MgPd5Zn2 [I4/mmm], neutral Zn-on-Mg antisite defect, periodic cell with 32 atoms / DFT (PBEsol) / electronic DOS in a window of about ±0.4 eV centered on the Fermi energy 0.310 states/eV per atom
Ti4Mo3 [C2/m], (001) surface plane, slab thickness = 10.4 Å / hybrid DFT (HSE06) / computed band gap 0.0 eV
CaPb2O2Cl2, Sb substituting for Pb in a sheet, 1 in 10 / DFT (LDA) (remark: doubtful) / EA 3.9 eV
dimolybdenum carbide [P-31m], (10-10) surface plane, slab thickness = 13.5 Å / DFT (PBEsol) / γ_surf 3.4 J m-2
Mg4Pt2GaSi [P-6m2], (11-20) surface, 4.3 Å film / r²SCAN+SOC (remark: doubtful: it includes the strain energy of another functional's geometry) / γ_surf 1.2 J m-2
NbPd7 [I4/mmm] / DFT (PBEsol) / ΔHf -0.3 eV/atom
CaMg2ZnN [P4/mmm] / RPA@r²SCAN / ΔHf -0.4 eV/atom
monoclinic lanthanum oxyorthosilicate, Hf replacing La (7-fold site), 1 out of 8 / DFT (r2SCAN) / net spin magnetisation per cell 1 μB
Pt4CuAl3 [Fmmm], (100) surface, 7.9 Å film / hybrid DFT (HSE06) / computed band gap 0.0 eV
Mn2CoO6 [C2/m], freestanding sheet, 2-layer / rVV10 (remark: not the ground state) / electronic DOS in a window of about ±0.2 eV centered on the Fermi energy 0.504 states/eV per atom / spin polarisation of the electronic states near the Fermi level -31.08 % / maximum local spin moment 2.538 μB
YScIr [Pnma], (010) surface plane, slab thickness = 12.7 Å / MS-B86bl / electronic DOS in a window of about ±0.2 eV centered on the Fermi energy 0.886 states/eV per atom
ZrInSn [Cmcm], (001) surface plane, slab thickness = 4.2 Å / DFT (PBEsol) / γ_surf 1.2 J m-2
Cu2GeS3 [Imm2], Pt substituting for Ge, 1 in 5 / DFT (r2SCAN) / electronic DOS in a window of about ±0.4 eV centered on the Fermi energy 0.250 states/eV per atom
LaFe2Si [R3m], neutral Fe-site vacancy (site 2 of 2), supercell size: 32 atoms, reference: pure elements / DFT (r2SCAN) / E_f 0.9 eV
Zr2TiMoC4 [R3m], Ge substituting for C (next to 3 Mo and 3 Zr), 1 in 16 / HSE12s (remark: doubtful: the cell, or its vacuum, may be too small for this result) / electronic DOS in a window of about ±0.4 eV centered on the Fermi energy 0.154 states/eV per atom
Pd5Al3 [Pbam], Ni substituting for Al (8-fold site), 1 in 12 / DFT (r2SCAN) / ΔE_sub 1.8 eV
In2AlAs2Sb [I-4m2], (100) surface plane, slab thickness = 10.8 Å / hybrid DFT (HSE06) / nearest-neighbor distance averaged over all atoms 2.581 Å / height difference between the highest and lowest nuclei in the film 9.574 Å / smallest interatomic separation 2.428 Å
Mg2Cd2ZnTe5 [I-4m2] / vdW-DF-C09 / computed width of the largest electronic gap close to EF 1.333 eV / computed HOMO-LUMO gap 1.333 eV
Hf2Ti2VN5 [R-3m], P substituting for N (next to 6 Hf), 6.67% P / DFT (PBEsol) (remark: doubtful: the cells may be in different spin or electronic states, so their differences needn't come from the stated change) / electronic DOS in a window of about ±0.4 eV centered on the Fermi energy 0.483 states/eV per atom
WGe2 [Pnma], (001) surface, 4.3 Å film / DFT (r2SCAN) / electronic DOS in a window of about ±0.2 eV centered on the Fermi energy 0.710 states/eV per atom
Rb2PBr5 [I4mm], (100) surface plane, slab thickness = 15.4 Å / mBEEF / computed min. direct gap 2.877 eV
ScNbO4 [I41/a] / DFT (r2SCAN) / hole effective mass (harmonic mean over directions) 1.848 m_e / median optical transition energy 7.724 eV
Hf6C5O [C2/m], (010) surface plane, slab thickness = 4.9 Å / DFT (r2SCAN) / electronic DOS in a window of about ±0.2 eV centered on the Fermi energy 0.606 states/eV per atom
WHfTiS6 [P312] / DFT (PBEsol) / electronic DOS in a window of about ±0.4 eV centered on the Fermi energy 0.530 states/eV per atom / spin polarisation of the electronic states near the Fermi level 1.66 % / maximum local spin moment 0.550 μB / ΔH_mix relative to WTi2S6 (P-31m) and WHf2S6 (P-31m) 1.399 meV atom⁻¹
lanthanum orthoantimonate [C2/c], (001) surface plane, slab thickness = 10.2 Å / hybrid DFT (HSE06) / nearest-neighbor distance averaged over all atoms 2.021 Å / height difference between the highest and lowest nuclei in the film 9.534 Å / smallest interatomic separation 1.888 Å
Pt6Zn2Pb3Sb [Pm] / DFT (PBEsol) / volume per atom 19 Å^3/atom
RbLiZnO2 [I-4m2], (100) surface plane, slab thickness = 5.2 Å / r²SCAN+D3(BJ) / ionisation energy 3.5 eV
Li2HgSiSe4 [I-42m] / SevenNet-0 (machine-learned potential) / C44 14.19 GPa / Poisson's ratio (Voigt–Reuss–Hill average) 0.324 / speed of sound (longitudinal, polycrystalline) 3.067 km/s / polycrystalline shear wave velocity 1.565 km/s / elastic-constant Debye temperature TD 178.7 K
MoNi3 [Pm-3n], neutral Mo-on-Ni antisite defect, 32-site supercell, μ_Ni at the Ni-rich limit / DFT (r2SCAN) (remark: doubtful) / E_f 1.5 eV
CdHg2S3 [I-4m2] / MACE-MPA-0+D3(BJ) (machine-learned potential) / volume per atom 26 Å^3/atom
SrMg2Rh2 [I4/mmm], Pb substituting for Mg, 1 in 10 / DFT (LDA) (remark: doubtful: it includes the strain energy of another functional's geometry) / ΔE_sub -0.3 eV
Mg12Zn2In3Ga [P-6] / DFT (r2SCAN) / computed band gap 0.0 eV